First-principles data

CoRb₃Cs₃O₄ (P6₃mc)
functional: r2SCAN
maximum site-projected spin moment: 2.570 μB

InGaAl3N5 (R3m), +1% biaxial strain in the (0001) plane
functional: PBE
cell parameter a: 3.249 Å
unit-cell parameter c: 39.62 Å
ρ_calc: 4.615 g/cm³
mean nearest-neighbour (NN) spacing: 1.934 Å
minimum distance from N to its nearest neighbors: 1.873 Å
first-shell N bond distance (max.): 2.095 Å

SnPbF₂Br₂ (P4mm)
functional: GLLB-SC
reciprocal of the direction-averaged inverse hole effective mass: 1.321 m_0

VHfO₄ (P-4m2)
functional: RPBE
computed VBM–CBM gap: 0.0 eV